Computed values

YHBrI (R3m, No. 160) was studied in PET-OMat-S+D3(BJ) (machine-learned potential), where its volume equals 23.7 Å³ per atom.
BaLa2Co (P-3m1, No. 164) was studied in MACE-MPA-0 (machine-learned potential), where its volume equals 36.8 Å³ per atom.
HfFeRhAl (F-43m, No. 216) was studied in PBEsol, where its volume equals 14.1 Å³ per atom.
Cu2CrS4 (P-42m) was studied in vdW-DF-C09, where its volume equals 18.9 Å³ per atom.
ordered Ba0.5Ca0.5As0.5P0.5 (P3m1, No. 156) was studied in PBEsol, where its volume equals 29.2 Å³ per atom.
Within PBEsol, Rh4Ni3Ag (P-4m2, No. 115) is found to have a volume of 12.8 Å³ per atom.
ordered Mg0.4Hg0.6Te0.3S0.5Se0.2 (C2, No. 5) was studied in HSE06, where its volume equals 28.1 Å³ per atom.
ordered PbS0.2Se0.4Te0.4 (Immm, No. 71) was studied in PBEsol, where its volume equals 29.9 Å³ per atom.